| Compound | System | Theory | Magnitude of the Li displacement from its lattice site for defect charge +2 [Å] | Magnitude of the Li displacement from its lattice site for defect charge +1 [Å] |
|---|---|---|---|---|
| ferroelectric orthorhombic ZrO2 | Li_Zr | r2SCAN meta-GGA | 0.56 | 0.36 |